r2SCAN with HSE06 band edges run on LiNbO3-type ZnGeO3 [R3c], substitutional lithium impurity at the zinc site (remark: further charges may be stable) finished: transition level ε(−/0) measured from the VBM = 0.68 eV, transition level ε(−/0) measured down from the CBM = 3.00 eV
r2SCAN+rVV10 with HSE06 band edges run on ScYSe3 [C2/m], substitutional nitrogen impurity at the selenium site, Wyckoff position 8j (0.24, 0.16, 0.25) finished: transition level ε(−/0) measured from the VBM = 0.01 eV, transition level ε(−/0) measured down from the CBM = 1.43 eV
DFT-HSE06 run on Y4GeO8 [Pnma], vacancy on the yttrium sublattice, Wyckoff site 4c, atomic coordinates 0.22, 0.25, 0.03 finished: transition level ε(0/+) measured from the VBM = 0.76 eV, transition level ε(0/+) measured down from the CBM = 4.25 eV
DFT-HSE06 run on ordered Mg0.5Cd0.5Te0.5Se0.5 [R3m], substitutional aluminum impurity at the magnesium site (remark: further charges may be stable) finished: transition level ε(0/+) measured from the VBM = 1.80 eV, transition level ε(0/+) measured down from the CBM = 0.03 eV
r2SCAN with HSE06 band edges run on MoDyO4Cl [C2/m], vacancy on the chlorine sublattice (remark: further charges may be stable; 4f levels left out) finished: transition level ε(0/+) measured from the VBM = 2.51 eV, transition level ε(0/+) measured down from the CBM = 1.29 eV
DFT-HSE06 run on Sn3O4 [P4_2/mbc], substitutional carbon impurity at the oxygen site, Wyckoff position 8h (0.1, 0.62, 0) (remark: further charges may be stable) finished: transition level ε(−/0) measured from the VBM = 0.89 eV, transition level ε(−/0) measured down from the CBM = 1.46 eV, transition level ε(2−/−) measured from the VBM = 1.23 eV, transition level ε(2−/−) measured down from the CBM = 1.13 eV
DFT-r2SCAN run on monoclinic HfO2 [P21/c], Ba on Hf's site next to Lu on Hf's site (remark: the host may rearrange around Ba_Hf–Lu_Hf(0); the host may rearrange around Ba_Hf–Lu_Hf(-1)) finished: transition level ε(−/0) measured from the VBM = 0.26 eV
DD-RSH-CAM run on PrCsS2 [R-3m], vacancy on the sulfur sublattice (remark: further charges may be stable; 4f levels left out) finished: transition level ε(+/2+) measured from the VBM = 2.76 eV, transition level ε(+/2+) measured down from the CBM = 0.95 eV
DFT-HSE06 run on In3GaN4 [Cm], N on Ga's site finished: transition level ε(+/2+) measured from the VBM = 0.99 eV, transition level ε(+/2+) measured down from the CBM = 0.03 eV, transition level ε(0/+) measured from the VBM = 1.02 eV, transition level ε(0/+) measured down from the CBM = 0.00 eV
DFT-HSE06 run on Ba(AsF6)2 [P1], F vacancy, site 1a at 0.89 0.35 0.21 finished: transition level ε(0/+) measured from the VBM = 4.48 eV, transition level ε(0/+) measured down from the CBM = 3.57 eV, transition level ε(−/0) measured from the VBM = 5.04 eV, transition level ε(−/0) measured down from the CBM = 3.02 eV
r2SCAN+rVV10 with HSE06 band edges run on InAlSb2 [P-4m2], interstitial Sb (remark: further charges may be stable) finished: transition level ε(+/3+) measured from the VBM = 0.01 eV, transition level ε(+/3+) measured down from the CBM = 1.25 eV, transition level ε(0/+) measured from the VBM = 0.47 eV, transition level ε(0/+) measured down from the CBM = 0.79 eV, transition level ε(−/0) measured from the VBM = 0.66 eV, transition level ε(−/0) measured down from the CBM = 0.60 eV
DFT-r2SCAN run on GaP, substitutional zinc impurity at the gallium site adjacent to a substitutional magnesium impurity at the gallium site finished: transition level ε(2−/−) measured from the VBM = 0.30 eV